Calculated properties

compound  space group  functional  compression modulus [GPa]
BaHgTe$_{2}$  No. 14  r2SCAN+rVV10  23
Sn$_{4}$O$_{5}$F$_{6}$  No. 12  r2SCAN+rVV10  64
Ba$_{4}$Zn$_{2}$O  No. 123  r2SCAN meta-GGA  22
Ti$_{6}$Sn$_{2}$N  No. 225  r2SCAN meta-GGA  138
Sc7Ge4  C2/m  r2SCAN meta-GGA  86
HgBe$_{3}$Te$_{4}$  No. 115  r2SCAN+rVV10  56
Ba$_{3}$Al$_{12}$S$_{20}$  No. 31  r2SCAN meta-GGA  36
CuSc$_{7}$Zr$_{8}$N$_{16}$  No. 139  r2SCAN meta-GGA  238
MgCdZn2Te4  I-4  r2SCAN+rVV10  46
Os$_{2}$Ga$_{5}$Si  No. 58  r2SCAN meta-GGA  138
D019 Fe3Ge  P63/mmc  r2SCAN meta-GGA  143
TlCl3  C2/m  r2SCAN+rVV10  15
HfW$_{7}$  No. 229  r2SCAN meta-GGA  287
Ca$_{2}$Mg$_{3}$AgAs$_{4}$  No. 164  r2SCAN meta-GGA  55
Tb$_{3}$Ir$_{2}$Ge$_{3}$  No. 63  r2SCAN meta-GGA  116
NiIrGe$_{2}$  No. 11  r2SCAN meta-GGA  168